Relaxed structures from a DFT study of a Si vacancy near the interface of Si4O5N2 on Si(001)

They can include metastable forms and reference structures, such as a clean host or a free molecule. Learned potentials proposed many of the starting structures, and made any amorphous part.

A periodic cell (H12N44O108Si307, charge -1, net moment 1 μB), relaxed in HSE06:
471
Lattice="11.5491 11.5491 0 -11.5491 11.5491 0 -0.5436 -0.5228 28.8671" pbc="T T T"
O -0.563 7.129 0.102
O -8.473 11.344 0.081
O 0.524 11.301 0.195
O -0.67 18.732 0.192
Si -6.862 11.14 0.385
O -11.253 11.291 0.384
Si -1.115 11.302 0.401
O 3.368 11.364 0.373
Si -2.224 3.787 0.581
Si -7.006 8.107 0.648
Si 10.214 11.366 0.574
Si -2.27 15.23 0.592
Si 2.23 3.531 0.673
O 5.276 5.983 0.73
Si 4.653 7.481 0.748
Si 5.004 11.351 0.665
Si 2.227 15.181 0.666
Si -6.322 14.682 0.844
Si 5.248 15.213 0.846
Si -1.989 7.368 0.938
O -6.66 9.656 1.044
Si -2.111 18.9 1.038
Si 2.342 7.546 1.081
Si -9.769 11.324 1.109
Si 1.897 11.36 1.119
Si 2.284 19.219 1.063
O -5.962 7.043 1.298
Si -2.03 13.07 1.748
Si -1.842 9.473 1.849
O 5.628 8.128 1.869
Si 9.547 13.315 1.866
Si -6.165 12.683 2
Si 1.829 17.131 2.048
Si -1.991 21.044 2.019
Si 1.822 5.489 2.064
Si 5.489 13.256 2.086
Si -6.054 16.631 2.121
Si -2.164 5.49 2.231
Si -9.701 13.349 2.239
Si 1.813 13.407 2.214
Si 5.55 17.183 2.174
Si 5.587 9.708 2.347
Si -2.182 16.933 2.255
Si 1.877 9.431 2.393
Si 1.943 21.021 2.497
Si -4.022 11.982 2.768
Si -3.935 9.582 2.92
Si 7.566 13.312 3.296
Si -0.182 1.853 3.433
Si -0.139 5.547 3.438
Si -0.255 13.376 3.384
Si -0.138 17.103 3.437
Si -4.078 5.688 3.53
Si -0.165 9.453 3.507
Si 7.645 9.58 3.468
Si -4.125 16.866 3.543
Si -0.153 21.006 3.532
Si 3.667 5.501 3.553
Si -7.827 13.174 3.627
Si 3.689 13.32 3.61
Si 3.651 17.185 3.568
Si -7.583 9.517 3.696
Si 3.729 9.563 3.769
Si -4.023 7.806 4.673
Si -0.184 7.506 4.81
Si 11.361 11.448 4.806
Si -0.211 11.457 4.777
Si 7.58 11.483 4.833
Si 7.521 15.237 4.789
Si -4.043 19.018 4.751
Si -0.188 19.048 4.83
Si -0.157 3.701 4.879
Si 3.716 7.494 4.888
Si -7.81 15.162 4.937
Si -0.194 15.236 4.859
Si 3.703 15.267 4.919
Si 3.657 19.131 4.926
Si -7.906 11.354 5.044
Si 3.648 11.482 5.034
Si -4.05 12.515 5.01
Si -4.048 15.001 5.133
Si -2.139 7.628 6.129
Si -2.136 11.609 6.146
Si -2.113 3.736 6.196
Si 1.769 3.671 6.245
Si 1.742 7.539 6.187
Si -5.897 7.643 6.158
Si 5.641 7.555 6.217
Si 1.661 11.458 6.236
Si 5.652 11.46 6.229
Si 9.474 11.48 6.208
Si -5.915 11.603 6.229
Si 1.738 15.245 6.233
Si 5.645 15.27 6.231
Si -2.128 19.088 6.166
Si 1.717 19.085 6.232
Si -9.872 11.446 6.256
Si -2.057 15.302 6.325
Si -5.978 15.28 6.402
Si -5.884 5.701 7.537
Si -2.129 5.698 7.531
Si 1.714 9.499 7.52
Si 9.442 9.507 7.515
Si -5.897 9.59 7.507
Si -2.14 9.599 7.464
Si 1.701 21.047 7.547
Si -2.092 1.825 7.595
Si 1.716 1.783 7.633
Si 1.753 5.635 7.58
Si 5.618 9.509 7.551
Si 1.732 13.346 7.614
Si 5.631 13.354 7.599
Si -2.09 17.243 7.63
Si 1.731 17.182 7.603
Si 5.607 5.696 7.655
Si -5.993 13.367 7.732
Si -2.03 13.381 7.675
Si -7.88 9.551 8.84
Si -4.011 5.669 8.943
Si -0.196 5.669 8.916
Si -4.011 9.544 8.904
Si 3.646 9.523 8.869
Si 7.538 9.517 8.915
Si -0.208 9.554 8.864
Si 3.686 13.331 8.922
Si 3.709 17.22 8.903
Si -0.193 21.064 8.916
Si -0.187 1.805 8.979
Si 3.66 5.679 8.979
Si -7.929 13.333 9.012
Si -4.008 13.342 8.98
Si 7.536 13.339 8.954
Si -0.131 13.354 9.028
Si -4.012 17.213 8.991
Si -0.168 17.216 8.997
Si -7.877 7.645 10.23
Si -0.185 7.643 10.241
Si -0.18 -0.137 10.327
Si -4.025 3.719 10.274
Si -0.18 3.735 10.296
Si 3.658 3.72 10.312
Si -4.016 7.625 10.266
Si 3.639 7.648 10.284
Si 7.531 7.62 10.302
Si -7.905 11.39 10.316
Si -4.02 11.42 10.341
Si -0.153 11.405 10.339
Si 3.664 11.409 10.284
Si 7.524 11.416 10.326
Si -4.023 15.26 10.308
Si -0.157 15.277 10.344
Si 3.694 15.263 10.254
Si -0.161 19.182 10.306
Si -2.114 3.676 11.616
Si -2.087 7.643 11.613
Si -5.964 7.693 11.597
Si 5.576 7.695 11.62
Si -2.107 15.217 11.643
Si -5.955 15.261 11.646
Si 5.602 15.263 11.625
Si -2.085 19.189 11.645
Si 1.747 3.7 11.664
Si 1.72 7.613 11.658
Si -9.798 11.394 11.709
Si -5.986 11.413 11.673
Si -2.085 11.42 11.694
Si 1.78 11.4 11.703
Si 5.566 11.414 11.665
Si 9.452 11.418 11.692
Si 1.796 15.245 11.655
Si 1.769 19.154 11.658
Si -2.067 5.649 12.829
Si -6.01 5.726 12.835
Si 5.536 5.726 12.849
Si -2.064 17.193 12.851
Si 1.739 5.636 12.967
Si -5.986 13.331 13.025
Si 5.565 13.336 13.014
Si 1.772 17.178 12.966
Si -2.108 1.79 13.054
Si 1.739 1.781 13.066
Si -9.747 9.485 13.101
Si -5.933 9.545 13.113
Si -2.098 9.518 13.076
Si 1.802 9.494 13.099
Si 9.445 9.522 13.091
Si 5.614 9.553 13.122
Si -2.102 13.331 13.07
Si 1.757 13.332 13.066
Si -4.032 5.801 14.025
Si -4.035 17.348 14.039
Si -0.224 5.472 14.248
Si -0.203 17.015 14.247
Si 3.688 5.704 14.3
Si 3.707 17.25 14.309
Si -0.19 1.728 14.441
Si -0.155 9.449 14.405
Si -4.069 13.291 14.386
Si -0.176 13.282 14.445
Si 7.48 13.299 14.378
Si -7.88 13.385 14.435
Si 3.681 13.383 14.44
Si -0.156 20.984 14.41
Si -7.833 9.479 14.532
Si 3.714 9.479 14.538
Si -3.992 9.644 14.511
Si 7.551 9.649 14.526
Si -4.224 3.887 15.273
Si -4.223 15.43 15.279
Si -0.124 7.391 15.528
Si -0.126 18.928 15.538
Si -4.018 7.564 15.576
Si 7.526 7.564 15.588
Si 3.603 3.836 15.732
Si 3.61 15.381 15.742
Si -0.273 3.638 15.822
Si -11.744 11.333 15.81
Si -0.188 11.339 15.815
Si -7.819 11.47 15.812
Si 3.732 11.472 15.822
Si -0.264 15.188 15.831
Si -7.805 7.49 15.875
Si 3.741 7.487 15.872
Si -3.932 11.549 16.058
Si 7.611 11.564 16.061
Si -2.489 3.878 16.736
Si -2.488 15.423 16.743
Si -2.064 7.101 16.762
Si -5.932 16.006 16.789
Si 5.621 16.012 16.79
Si -2.071 18.637 16.772
Si -5.759 6.811 16.938
Si 5.781 6.807 16.946
Si 1.69 6.893 16.917
Si 1.694 18.432 16.92
Si 1.696 4.388 17.048
Si -9.808 11.753 17.012
Si 1.745 11.756 17.025
H -9.828 13.252 17.012
H 1.724 13.256 17.026
Si 1.703 15.932 17.064
Si -5.979 11.516 17.305
Si 5.569 11.536 17.322
N -2.25 5.446 17.394
N -2.27 16.988 17.416
Si -1.876 11.522 17.479
Si 9.666 11.524 17.475
O -3.259 2.78 17.766
O -3.257 14.315 17.764
O 1.389 7.856 18.221
O -6.199 10.117 18.198
O 5.362 10.142 18.222
O 1.381 19.38 18.23
O -5.519 15.498 18.331
O 6.037 15.516 18.336
N -1.778 7.647 18.401
O 9.447 10.244 18.449
N -5.906 12.896 18.422
N 5.633 12.919 18.437
N -1.807 19.194 18.409
O -1.32 1.124 18.537
O 1.979 3.709 18.526
O -5.236 6.983 18.488
O 6.28 6.988 18.504
O -2.083 10.24 18.453
O -1.316 12.667 18.547
Si -4.655 14.148 18.595
Si 6.894 14.164 18.603
O 1.982 15.272 18.552
Si -1.831 6.02 18.926
Si -1.869 17.572 18.951
Si -9.708 11.5 19.344
O -0.396 5.462 19.43
Si -2.158 8.945 19.416
Si 1.843 11.512 19.361
Si -2.183 20.499 19.414
Si -7.128 9.942 19.541
O -0.439 17.014 19.467
O -8.138 8.669 19.564
O 3.422 8.687 19.56
Si 4.426 9.964 19.561
N -7.993 11.446 19.601
N 3.556 11.467 19.621
Si 1.818 8.386 19.678
Si 1.805 19.922 19.682
Si -7.013 12.868 19.783
Si 4.53 12.893 19.805
N 1.042 1.49 19.935
Si -4.387 7.056 19.87
N 1.041 13.048 19.949
Si -4.425 18.626 19.887
Si -0.682 1.319 20.034
Si 1.923 3.039 20.004
N -3.74 8.664 20.014
N 7.786 8.678 20.024
N -10.366 9.992 20.03
N 1.195 10 20.049
Si -0.682 12.869 20.045
Si 1.913 14.603 20.033
N -3.041 5.916 20.102
O -4.15 13.853 20.094
O 7.404 13.861 20.1
N -3.084 17.486 20.127
N -8.073 14.067 20.553
N 3.468 14.085 20.591
O 1.373 7.107 20.662
O -1.164 9.032 20.747
O 1.34 18.662 20.682
O -1.182 20.579 20.738
Si 0.464 5.707 20.789
O -6.14 9.703 20.795
O 5.401 9.722 20.825
O -4.001 11.239 20.829
O 7.544 11.248 20.844
Si 0.423 17.266 20.822
O -1.392 2.479 20.921
O 1.339 4.301 20.943
H -5.387 6.813 20.91
H 6.123 6.853 20.933
O -0.925 11.54 20.921
O 10.61 11.535 20.895
O -1.405 14.035 20.913
O 1.303 15.858 20.968
Si -4.541 9.733 21.068
Si 7.002 9.744 21.093
Si -0.087 10.19 21.183
Si -4.512 12.732 21.23
Si 7.038 12.743 21.238
Si -0.101 21.736 21.158
N -6.192 12.713 21.334
N 5.359 12.733 21.35
Si -2.506 5.632 21.704
Si -2.56 17.198 21.732
N -0.775 5.856 22
N -0.828 17.43 22.03
H -8.651 12.05 22.061
H 2.9 12.068 22.098
Si -7.688 13.154 22.056
Si 3.87 13.165 22.092
O -2.899 4.149 22.209
O -2.929 15.699 22.208
Si -2.295 2.659 22.28
Si -2.305 14.216 22.271
O -3.423 6.682 22.517
O -3.57 13.208 22.452
O 7.978 13.216 22.459
O -4.261 9.239 22.595
O 7.292 9.252 22.62
O -11.008 10.354 22.642
O -3.487 18.232 22.564
O 0.555 10.349 22.675
O -5.901 7.333 23.279
Si -4.326 7.771 23.277
Si 7.203 7.801 23.34
O 5.618 7.42 23.4
O -1.408 2.415 23.598
O -7.65 13.597 23.623
O -1.395 13.986 23.578
H 1.314 4.711 23.673
Si -0.555 6.125 23.691
O 3.943 13.581 23.669
H 1.161 16.2 23.728
Si -0.637 17.682 23.728
O -0.694 7.706 24.047
Si -10.568 10.855 24.146
O -0.803 19.251 24.124
O -8.347 7.961 24.25
Si 1.01 10.869 24.172
H -4.486 4.376 24.282
N 0.89 5.406 24.271
O -9.075 11.482 24.346
N 0.799 16.952 24.297
O -1.879 5.512 24.416
O 3.23 8.077 24.375
O 2.506 11.484 24.389
H -4.489 15.898 24.351
O -1.955 17.047 24.443
O -0.001 0.49 24.615
Si -6.844 7.43 24.592
O 0.043 12.08 24.613
Si 4.702 7.488 24.732
N -3.713 7.698 24.873
Si -7.981 12.567 24.884
Si 3.578 12.58 24.945
Si -1.083 13.18 24.943
N -3.743 19.276 24.942
Si -1.095 1.614 24.964
N -4.414 4.91 25.135
N 0.89 9.464 25.14
N 0.852 20.976 25.074
N -4.461 16.477 25.176
O -6.907 5.971 25.322
Si -3.148 6.051 25.271
Si -0.628 8.713 25.319
O -6.624 11.795 25.309
Si -3.192 17.611 25.328
O 4.597 5.997 25.398
O -1.768 9.852 25.356
O 4.899 11.791 25.445
Si 2.169 19.966 25.443
Si -0.663 20.263 25.39
O 9.774 9.872 25.525
Si 2.194 8.466 25.579
O -2.364 12.407 25.555
O 9.179 12.422 25.632
N -6.168 8.58 25.668
Si 1.37 5.485 25.93
N 5.359 8.583 25.881
Si 1.305 17.045 25.944
O -0.558 2.693 26.021
Si -4.504 8.771 25.978
N -4.284 10.491 25.997
O -0.585 14.263 26.02
Si -5.786 5.106 26.139
Si 7.039 8.803 26.075
N 7.245 10.527 26.065
O -8.487 13.453 26.139
O 1.797 7.02 26.198
Si -2.649 10.944 26.189
O 3.043 13.483 26.179
Si -5.823 16.655 26.188
O 1.748 18.579 26.157
Si 8.871 10.982 26.305
O 2.471 15.994 26.318
O 2.498 4.418 26.389
O -8.598 9.326 26.499
Si -5.658 11.401 26.573
O -0.664 7.868 26.691
O 2.941 9.302 26.731
Si 5.896 11.436 26.693
N -6.444 15.179 26.811
N 5.109 15.193 26.751
O -0.67 19.421 26.767
N 0.009 5.186 26.934
N -2.668 6.124 26.893
N -2.688 17.669 26.948
Si -7.117 8.995 27.014
Si -8.134 14.786 27.032
Si 3.409 14.86 27
N -0.022 16.746 27.014
Si 4.442 9.048 27.25
O -5.116 12.768 27.259
Si -0.37 3.565 27.36
O -5.225 5.91 27.447
Si -1.069 6.441 27.363
O 6.378 12.816 27.392
Si -0.397 15.102 27.383
O -5.257 17.539 27.435
Si -1.102 18.009 27.45
O -4.163 8.301 27.499
O 7.455 8.337 27.579
N -6.549 10.46 27.73
O -2.24 10.904 27.754
Si -3.905 6.737 27.922
O -7.251 7.662 27.921
N 5.095 10.498 27.921
O 9.155 11.002 27.902
Si -5.469 14.221 27.917
Si 6.083 14.327 27.939
Si -3.926 18.3 27.964
O 0.786 2.83 28.195
O 0.799 14.391 28.188
O 4.389 7.83 28.291
O -4.036 3.354 28.417
O -1.588 3.568 28.39
O -4.088 14.875 28.443
O -1.614 15.003 28.414
H 1.306 7.233 28.575
H 1.154 18.917 28.595
N 3.228 14.743 28.742
N -8.322 14.488 28.752
